Computed values

Task: estimate the LDA result for Y₅AsSe₃Te₃ (space group P3m1).
Answer: energy of formation -1.11 eV/atom

Task: estimate the GGA-PBE result for La2YAlO6 (space group P4/mmm) (on the lattice of La2ScAlO6).
Answer: calculated band gap 1.42 eV